First-principles data

According to DFT (r2SCAN), an N vacancy with added Cl near the interface of Si3N4 on the polar faces of Al0.25Ga0.75N (1.4 Å into the Al0.25Ga0.75N from interface 1, the metal face, (0001), of Al0.25Ga0.75N against Si3N4) (remark: one site in one model; shallow levels aren't counted) has a charge state stable throughout the band gap of Al0.25Ga0.75N of 2 e.